[r²SCAN+rVV10] amorphous phase of TeO2, reaction Te-O + H2O → Te-OH + H-O of one molecule with one Te-O bond, in the transition-state structure for one 2.13 Å bond of the attacked TeO4 unit, selected for a low-energy TS, the leaving O bridging 2 Te at an angle of 112° (remark: a learned potential made the glass; a higher saddle may lie on the way): attacked-Te Bader charge = 2.30 e, Bader charge on the leaving O atom = -1.20 e, net atomic charge of the molecule's O from Bader analysis = -1.25 e, Bader charge q(H) of the transferred atom = 0.65 e